Simulation summary

When ZrWSe4 [P63/mmc] is calculated with r2SCAN+rVV10, the enthalpy of formation is -0.9 eV/atom. Experimentally, TiSi2 (Fddd) has a formation enthalpy of -42.9 kcal/mol, or -0.62 eV/atom (orthorhombic). When C54-TiSi₂ is calculated with DFT (r2SCAN), the enthalpy of formation is -0.5 eV/atom. We ran r2SCAN+U on Ti₄Ba₃O₉ [C2, monoclinic] and found that its enthalpy of formation is -3.1 eV/atom. We ran r2SCAN+U on V₃YSr₈O₁₆ [P4/m, tetragonal] and found that its enthalpy of formation is -3.1 eV/atom.